When SnO2 (P42/mnm) with Ta on 4.17% of the Sn sites (1.1×10²¹ cm⁻³) (periodic array of neutral dopants, at the undoped r2SCAN lattice, no spin-orbit coupling) is calculated with TASK on r2SCAN geometries (remark: not checked against measurements), the EF − EC (rigid-band approximation, undoped host at the same electron concentration) is 1.210 eV and the g(EF) of the undoped host in the rigid-band model at equal electron concentration is 1.8e+21 per eV per cm³.
When wurtzite Al0.67Sc0.33N with Be on 2.08% of the cation sites and O on 2.08% of the anion sites (stress-free, one quasi-random Al31Sc16BeN47O cell) is calculated with r2SCAN+rVV10 (remark: this method missed its lab check), the thickness coupling coefficient kt² is 21.9 %.
When the gas-phase reaction WCl5(NH2) → WCl5 + NH2 is calculated with ωB97M-V//PBE0-D3(BJ) (remark: not checked against measurements; spin-orbit coupling is treated only roughly), the bond dissociation enthalpy at 298 K is 205.3 kJ/mol, the ΔrG (298 K, 1 bar) is 155 kJ/mol, the ΔrG (500 K, 1 bar) is 122 kJ/mol and the ΔrG (700 K, 1 bar) is 89 kJ/mol.
We ran DD-PBE0 on r2SCAN geometries on zinc interstitial in amorphous CaMgSi2O6 (charge +2, mean over cells) (remark: not checked against measurements; a learned potential made the glass) and found that its Em for migration 10 Å away from the lowest-energy site is 1.97 eV.
When beryllium-substituted bulk Al0.75Sc0.25N in the graphite-like hexagonal phase (sheets held planar, 18.8% of cations substituted, compensated by removing 6.25% of the nitrogen) (stress-free, one quasi-random Al27Sc12Be9N45 cell) is calculated with LDA (remark: not checked against measurements), the energy relative to the wurtzite-type (B4) structure is 46.4 meV per formula unit.
When an adlayer of CN on the Si-terminated (011) surface of MnP-type RhSi (lattice parameters b < a < c) (1.58 nm² cell) is calculated with RPBE//rev-vdW-DF2 (remark: not checked against measurements; the surface itself rearranges; lies above a mixture of thinner and denser layers in rev-vdW-DF2), the ΔEf per adsorbate at θ = 8.8 nm⁻² (ref. CH4(g), NH3(g), H2(g)) is 3.30 eV.
When one W atom on free-standing monolayer 1H-WS2 with one W vacancy (where it lands, in a periodic sheet of 80 atoms) is calculated with r2SCAN+rVV10, the highest occupied eigenvalue aligned to the electrostatic vacuum potential on the atom's side is -5.95 eV and the lowest unoccupied eigenvalue aligned to the electrostatic vacuum potential on the atom's side is -3.98 eV.
We ran r2SCAN-D4/SMD//B3LYP-D4 on the conversion of CH3COOH and Si(CH3)3(OSiH3) to Si(CH3)3(OC(O)(CH3)) and SiH3(OH) in aqueous medium (undissociated molecules at 1 mol/L in pure water, no explicit solvent) (remark: checked against only a few measurements) and found that its reaction free energy at 25 °C is 20.1 kJ/mol.
We ran r2SCAN+rVV10 on the etch step (*Si)SiF3 + H2O2(g) → *Si(OH) + SiF3(OH)(g) (H2O2 breaking the last Si-Si back bond; once the site has reacted with 2 HF) on H-terminated Si(111) with one H per top-layer Si atom (1.15 nm² cell) and found that its Si-O distance at the transition state (a bond that the reaction forms, shorter of two) is 2.86 Å, its Si-O distance at the transition state (a bond that the reaction forms, longer of two) is 3.03 Å, its O-O distance at the transition state, a bond that the reaction breaks is 1.70 Å, its Si-Si distance at the transition state, a bond that the reaction breaks is 2.60 Å and its lower bound on the imaginary frequency of the transition state is 590 1/cm.
We ran r2SCAN on HSE06 geometries on interstitial Al (Al_i) in wurtzite aluminium nitride (charge 0, spin 1/2, about Cs symmetry, nucleus: N with 5 Al at 1.94 to 2.12 Å, 3.82 Å from the atom with the most spin, mean of 2 alike) (remark: in a test radical the isotropic part was over 25% off the all-electron value) and found that its isotropic hyperfine parameter A_iso of ¹⁴N is 19.0 MHz and its nitrogen-14 anisotropic hyperfine parameter (A∥ − a)/2 is 0.97 MHz.
We ran ωB97M-V//ωB97X-D3(BJ) on gaseous GaH2(NEtMe) (name: (ethylmethylamido)dihydridogallium) and found that its N 2p character of the vertically ionized orbital is 69 %, its H 1s character of the vertically ionized orbital is 13 %, its Ga 4p character of the vertically ionized orbital is 8 %, its C 2p character of the vertically ionized orbital is 7 % and its root-mean-square (RMS) radius of the orbital from which the electron is removed in vertical ionization is 1.5 Å.
We ran transition-state theory on optB88-vdW//r2SCAN+rVV10 on the reaction C6H15OSi* + H* → C6H16OSi at a full inhibitor layer of butyl(dimethylamino)dimethylsilane (bound by SiMe2(nBu)(NMe2) + H* → SiC6H15* + C2H7N; 2.5 per nm²) on a-HfO2 slab with 6.7 surface OH per nm² (1.19 nm² cell) (remark: r2SCAN+rVV10 missed its lab check on layers' densities and losses; crowded by its periodic images; one patch of a glass that a learned potential made; other bonds change too; the loss may only thin the layer) and found that its log10 of the net rate per site in s⁻¹ at 150 °C, for this reaction in the absence of competing ones is 0.8, its log10 of the net rate per site in s⁻¹ at 250 °C, for this reaction in the absence of competing ones is 4.6, its log10 of the net rate per site in s⁻¹ at 350 °C, for this reaction in the absence of competing ones is 7.2 and its log10 of the net rate per site in s⁻¹ at 450 °C, for this reaction in the absence of competing ones is 9.0.
When an In atom (neighbours O at 2.08, 2.08, 2.11, 2.28, 2.37 and 2.60 Å; nearest metal Zn at 3.09 Å; 4.84 Å from the defect) at an O vacancy (charge +1; the missing O was bonded to 2 In and 1 Ga; nearest metals Ga at 1.8 Å, In at 2.0 Å, In at 2.9 Å, In at 3.3 Å and Zn at 3.3 Å) in amorphous indium gallium zinc oxide with an atomic ratio of In:Ga:Zn = 3:1:1 is calculated with r2SCAN (remark: not checked against measurements; a learned potential made the glass; this method's Ga and In couplings were 30 to 70% too small in two measured radicals; the isotropic part lacks core polarization; this form is never the stable one in HSE06), the isotropic part of the ¹¹⁵In hyperfine tensor is 143 MHz, the ¹¹⁵In A-tensor principal value (smallest by absolute value) is 142 MHz, the ¹¹⁵In hyperfine coupling tensor principal component (intermediate in magnitude) is 142 MHz and the largest-magnitude eigenvalue of the In-115 hyperfine matrix is 146 MHz.
When an O atom (of a hydroxyl; neighbours Zn at 2.12 Å (which has 3 O), In at 2.18 Å (5 O), In at 2.32 Å (5 O); H at 0.967 Å; 0.97 Å from the defect) at interstitial H (charge -1; as a hydroxyl; nearest metals In at 2.5 Å, Zn at 2.6 Å, In at 2.8 Å, Zn at 2.8 Å and Zn at 2.8 Å) in low-density a-InGaZnO4 model with ρ = 4.75 g·cm⁻³ is calculated with r2SCAN (remark: not checked against measurements; a learned potential made the glass; metals trap two of the electrons, and in HSE06 such forms are almost never as stable as charge +1; includes a lasting rearrangement of the glass; without the cell's charged background, about 0.2 eV higher per unit of positive charge; with the core hole its sign may differ), the initial-state O 1s core-level shift (CLS) from the mean O binding energy in the defect-free film is 0.96 eV and the initial-state oxygen 1s core-electron binding energy minus that of the same atom without the defect is 1.30 eV.
We ran r2SCAN+rVV10 on the reaction O-H* + Hf(OiPr)4 → O-Hf(OiPr)3* + iPrOH (Hf(OiPr)4 = tetraisopropoxohafnium) on methylated a-SiO2 slab modeling SiOCH, bearing 2.8 Si-CH3 groups and 1.4 OH groups per nm² (1.45 nm² cell) (remark: this method missed its lab check on barriers; one patch of a glass that a learned potential made; the slab may have a lower form) and found that its surface reaction barrier starting from the adsorbed state is 0.24 eV and its transition-state level, with the zero of energy at the separated reactants is -1.19 eV.
We ran a collision-limit estimate on r2SCAN-D4//PBE0-D3(BJ) with Lindemann falloff on the gas-phase reaction Hacac → CH3C(OH)CHCO + CH3 (Hacac: acetylacetone (enol)) (remark: not checked against measurements) and found that its common logarithm of an upper bound to k in s⁻¹ at 300 °C, N2 bath gas at 100 Pa is -13.4.
We ran rev-vdW-DF2 on adsorbed IrF on Ir(211) with preadsorbed O at 11.0 atoms/nm² (1.09 nm² cell) (remark: this method missed its lab check on clean surfaces; the layer rearranges into a higher form than its reference, and a lower one may exist; the search may have missed a lower arrangement of the layer) and found that its formation energy referenced to solid Ir and gas-phase HF and H2 is 1.70 eV and its change in adsorbate binding energy from the clean surface (positive = weakened, negative = strengthened) is 1.95 eV.
We ran r2SCAN+rVV10 on rescaled rev-vdW-DF2 geometries on substitutional Mg at a lattice site 0.7 Å below the stepped Mo(321) surface (remark: the same calculation in rev-vdW-DF2 missed its lab check on pure metals) and found that its substitutional formation energy E_form (Mg supplied by solid magnesium, Mo removed to solid molybdenum) is -0.38 eV and its E_segr from a like site at 4.0 Å depth to this site (negative if exothermic) is -1.23 eV.
When W ad-cluster of 6 atoms on Cu(100) (lowest form found, unreacted with the surface) is calculated with RPBE (remark: the same calculation in r2SCAN+rVV10 missed its lab check; rests on an intact structure that is metastable against reacting with the surface), the energy released per atom when isolated adatoms aggregate into the cluster (positive if exothermic) is 2.53 eV, the dissociation energy for loss of one atom as an isolated adatom is 2.80 eV, the ΔE per atom relative to bulk metal is 2.15 eV, the per-atom atomisation energy of the adsorbed cluster into gas-phase atoms, leaving the clean slab is 5.51 eV, the energy required to break up into separate 4- and 2-atom clusters on the surface is 2.46 eV and the energy required to break up into separate 3- and 3-atom clusters on the surface is 2.86 eV.
When the initial uptake of (cyclopentadienyl)tris(dimethylamido)hafnium after the inhibitor bis(dimethylamino)dimethylsilane (100 Pa; a layer with a one-molecule gap in each cell wherever it stays) on bare Cu(111) surface relative to amorphous SiO2 with 4.1 OH nm⁻² (precursor at 10 Pa) is calculated with transition-state theory on optB88-vdW//r2SCAN+rVV10 (no better than guessing on published processes) (remark: r2SCAN+rVV10 missed its lab check on sticking probabilities; first steps on ideal surfaces, not a film's selectivity; one patch of a glass that a learned potential made; the slab has a lower form; this approach missed its lab check on selectivity; uptake on Cu(111) may be too high; uptake on SiO2 may be too high), the orders of magnitude by which uptake on Cu(111) is faster than on SiO2 at 150 °C is -0.1, the orders of magnitude by which uptake on Cu(111) is faster than on SiO2 at 250 °C is -0.8 and the orders of magnitude by which uptake on Cu(111) is faster than on SiO2 at 350 °C is -1.5.
We ran ωB97M-V//ωB97X-D3(BJ) on the gas-phase reaction MoCl5 + SiH(OSiH3)3 → MoHCl4 + SiCl(OSiH3)3 (second reactant: a molecular model of a hydride; surface modeled: silica) (remark: not checked against measurements) and found that its ΔH of reaction at 298 K is -59.6 kJ/mol, its reaction free energy ΔG at 100 °C and 1 bar is -71.0 kJ/mol, its reaction free energy ΔG at 200 °C and 1 bar is -73.2 kJ/mol, its reaction free energy ΔG at 300 °C and 1 bar is -75.2 kJ/mol and its reaction free energy ΔG at 400 °C and 1 bar is -77.0 kJ/mol.
When COH adsorbed on Ru(0001) is calculated with rev-vdW-DF2, the minimum adsorbate–surface C–Ru distance is 2.02 Å, the intra-adsorbate C–O bond length is 1.35 Å and the intra-adsorbate O–H bond length is 0.98 Å.
When the reaction TiI4* → TiI3* + I* on N/Ti-terminated TiN(100) is calculated with RPBE//rev-vdW-DF2 (remark: DFT didn't follow the whole path), the energy of the activated complex relative to the reactant in the gas phase is -0.51 eV.
When loss of one I atom from adsorbed SiI3N(CH3)2 to the surface, forming SiI2N(CH3)2* and I*, on Si-terminated WSi2(112) in the tetragonal phase is calculated with RPBE//rev-vdW-DF2 (remark: the reactant is unbound in this method, so this means little), the transition-state energy relative to the adsorbed reactant is 0.26 eV.